First-principles data

Calculations on a Pt dopant on a Pd site (next to 2 Bi, 2 Mn and 8 Pd) in MnPd6Bi (P4/mmm, No. 123) (site fraction 1/24) with HSEsol yield an electronic DOS in a window of about ±0.4 eV centered on the Fermi energy of 0.432 states/eV per atom, a spin polarization P close to the Fermi level of -11.07 %, a total spin moment ms of the cell of 19.64 μB and a maximum local spin moment of 4.484 μB.
Calculations on Ta8CrMo11C8N12 (P3m1, No. 156) with HSE06 yield an electronic DOS in a window of about ±0.4 eV centered on the Fermi energy of 0.176 states/eV per atom.
With PBEsol, we obtain for Sr15CaSb4As4 (Imm2) an electronic DOS in a window of about ±0.4 eV centered on the Fermi energy of 0.537 states/eV per atom.
Calculations on a Mo dopant on a Cr site in CrRh7 (Fm-3m, No. 225) (site fraction 1/4) with r2SCAN yield an electronic DOS in a window of about ±0.4 eV centered on the Fermi energy of 1.103 states/eV per atom, a spin polarization P close to the Fermi level of 13.66 % and a maximum local spin moment of 3.051 μB.
With HSE06, we obtain for a Zn dopant on an In site (next to 5 Ca, 3 In, 3 Pt and 1 Sn) in Ca2Pt2In3Sn (Cm, No. 8) (8.33% Zn substitution) an electronic DOS in a window of about ±0.4 eV centered on the Fermi energy of 0.314 states/eV per atom.
With TM, we obtain for MgZr3Pt2PdAl2 (Cm, No. 8) an electronic DOS in a window of about ±0.4 eV centered on the Fermi energy of 0.575 states/eV per atom.
With r²SCAN+SOC, we obtain for Sr4PSe2 (Cmcm, No. 63) an electronic DOS in a window of about ±0.4 eV centered on the Fermi energy of 0.416 states/eV per atom.
With HISS, we obtain for Ca2RuIr3Si4 (P-4m2, No. 115) an electronic DOS in a window of about ±0.4 eV centered on the Fermi energy of 0.317 states/eV per atom.
Calculations on a C dopant on a B site (3-fold site) in UNiB4 (I4/mmm, No. 139) (site fraction 1/32) with PBEsol yield an electronic DOS in a window of about ±0.4 eV centered on the Fermi energy of 0.950 states/eV per atom, a spin polarization P close to the Fermi level of 26.62 %, a total spin moment ms of the cell of 7.775 μB and a maximum local spin moment of 0.847 μB.
Calculations on La substituting for Nb in AlB2-type NbB2 (P6/mmm) (1 in 8) with vdW-DF3-opt1 yield an electronic DOS in a window of about ±0.4 eV centered on the Fermi energy of 0.355 states/eV per atom.
Calculations on a Pd dopant on an Au site in TiAu2Cu (P4/mmm, No. 123) (site fraction 1/16) with PBEsol yield an electronic DOS in a window of about ±0.4 eV centered on the Fermi energy of 0.689 states/eV per atom, a spin polarization P close to the Fermi level of 3.11 %, a total spin moment ms of the cell of 4.567 μB and a maximum local spin moment of 0.498 μB.
Calculations on an Au dopant on an Ir site (site 2 of 3) in Y2FeIr4P3 (C222, No. 21) (site fraction 1/12) with vdW-DF-cx yield an electronic DOS in a window of about ±0.4 eV centered on the Fermi energy of 0.439 states/eV per atom, a spin polarization P close to the Fermi level of 3.77 %, a total spin moment ms of the cell of 7.498 μB and a maximum local spin moment of 2.360 μB.
With PBEsol, we obtain for a Ca dopant on an Y site in hexagonal Y3Ge5 (P-62c, No. 190) (site fraction 1/12) an electronic DOS in a window of about ±0.4 eV centered on the Fermi energy of 0.340 states/eV per atom.
Calculations on ZrTiCo2Ni12 (I4/mmm) with BEEF-vdW yield an electronic DOS in a window of about ±0.4 eV centered on the Fermi energy of 1.090 states/eV per atom, a spin polarization P close to the Fermi level of -57.67 % and a maximum local spin moment of 1.870 μB.
Calculations on a neutral Ga-on-Zn antisite in Sc3ZnGa2 (P4/mmm) (24-atom cell) with PBEsol yield an electronic DOS in a window of about ±0.4 eV centered on the Fermi energy of 0.552 states/eV per atom.
With HSE06, we obtain for As substituting for Ni in Ti2Ni (Fd-3m) (1 in 8) an electronic DOS in a window of about ±0.4 eV centered on the Fermi energy of 0.557 states/eV per atom.
Calculations on Y2Pt2Sn (P4/mbm, No. 127) with BEEF-vdW yield an electronic DOS in a window of about ±0.4 eV centered on the Fermi energy of 0.506 states/eV per atom.
With PBEsol, we obtain for zirconium monosulfide (P4/nmm, No. 129) an electronic DOS in a window of about ±0.4 eV centered on the Fermi energy of 0.578 states/eV per atom.
With PBEsol, we obtain for SrMo4W2S8 (P-1, No. 2) an electronic DOS in a window of about ±0.4 eV centered on the Fermi energy of 0.514 states/eV per atom and a ΔH_mix relative to SrMo6S8 (R-3) and SrW6S8 (R-3) of -5.902 meV/atom.
With LDA, we obtain for Ti7Bi (I4/mmm, No. 139) an electronic DOS in a window of about ±0.4 eV centered on the Fermi energy of 1.420 states/eV per atom.
Calculations on Ag substituting for Cu (site 3 of 5) in Pt7Cu5 (P4mm) (20% Ag) with HSE06 yield an electronic DOS in a window of about ±0.4 eV centered on the Fermi energy of 0.569 states/eV per atom.
Calculations on a P dopant on a N site in Mn6CN2 (P-31m, No. 162) (site fraction 1/6) with r2SCAN yield an electronic DOS in a window of about ±0.4 eV centered on the Fermi energy of 0.525 states/eV per atom, a spin polarization P close to the Fermi level of -15.14 %, a total spin moment ms of the cell of 47.32 μB and a maximum local spin moment of 2.784 μB.
With PBEsol, we obtain for a neutral vacant Sc site (next to 2 In and 10 Sc) in Sc7In (Fm-3m, No. 225) (32-atom host supercell) an electronic DOS in a window of about ±0.4 eV centered on the Fermi energy of 1.589 states/eV per atom.
Calculations on a Cd dopant on a Ta site (site 2 of 2) in 4Hb-tantalum disulfide (P6_3/mmc, No. 194) (site fraction 1/12) with r²SCAN+D3(BJ) yield an electronic DOS in a window of about ±0.4 eV centered on the Fermi energy of 0.452 states/eV per atom.